| formula | symmetry | method | shear modulus μ [GPa] | Young's modulus E [GPa] |
|---|---|---|---|---|
| Nb2Ni5 | Ibam, No. 72 | r²SCAN | 74 | 201 |
| Sr3Fe2O5 | Immm, No. 71 | r2SCAN+U | 61 | 154 |
| La2HgO4 | C2/m, No. 12 | r²SCAN | 40 | 105 |
| Ag2BeGeS4 | I-4, No. 82 | r²SCAN | 22 | 60 |
| K4Be3O5 | C2/c | r²SCAN | 27 | 70 |
| anti-Th3P4-type La4Sb3 | - | r²SCAN | 28 | 73 |
| Th2Pd2In | P4/mbm | r²SCAN | 34 | 92 |
| FeMo7(P2O7)8 | P-1 | r2SCAN+U | 49 | 116 |
| K2Ag2GeSe4 | Fddd, No. 70 | r2SCAN+rVV10 | 11 | 30 |
| PtTa11N12 | R32, No. 155 | r²SCAN | 195 | 491 |
| Sc2BiSe | P63/mmc, No. 194 | r2SCAN+rVV10 | 48 | 118 |
| CoSbS | P213 | r²SCAN | 93 | 221 |
| Cs2PbO2 | P-1, No. 2 | r2SCAN+rVV10 | 10 | 26 |
| MgMn8Si10O30 | P1, No. 1 | r2SCAN+U | 48 | 125 |
| Fe3Zn2 | P-1 | r²SCAN | 58 | 152 |
| HgMoN2 | P63/mmc, No. 194 | r2SCAN+rVV10 | 83 | 220 |
| zinc blende GeSi | F-43m, No. 216 | r2SCAN+rVV10 | 64 | 154 |
| K2PdS2 | Immm | r²SCAN | 20 | 51 |
| CoNb8Mo3O32 | P1, No. 1 | r²SCAN | 51 | 135 |
| Ag18Bi5WSe18 | P3 | r2SCAN+rVV10 | 13 | 34 |
| La11Ni4Ag9 | Cmmm | r2SCAN+rVV10 | 18 | 50 |
| GaV2O4 | I41/amd, No. 141 | r2SCAN+U | 73 | 195 |
| Hf3Ni4As4 | Immm, No. 71 | r²SCAN | 64 | 169 |
| La7Mo7O30 | R-3 | r2SCAN+U | 55 | 143 |
| CeNb2N4 | Pnma, No. 62 | r²SCAN | 124 | 315 |
| CaPdIn | P-62m, No. 189 | r²SCAN | 22 | 60 |
| Mg3CdS4 | Pm-3m, No. 221 | r2SCAN+rVV10 | 52 | 129 |
| YNi2Al3 | P6/mmm, No. 191 | r²SCAN | 78 | 194 |
| Mg5In2 | Ibam, No. 72 | r²SCAN | 21 | 55 |
| Ta4Nb2Fe7 | R-3m, No. 166 | r²SCAN | 99 | 253 |
| Pd2SnAs | P21/c, No. 14 | r2SCAN+rVV10 | 23 | 64 |
| Nb4W5 | I4/mmm, No. 139 | r²SCAN | 89 | 238 |